First-principles data

* cyclo[C(CH3)(SiH3)CHCHCHCH] adsorbed on Si-terminated ZrSi2(021) (axes c < a < b): rev-vdW-DF2 d(C–Si) in the adsorbate 1.96 angstrom, longest Si–H bond in the adsorbed species 1.66 angstrom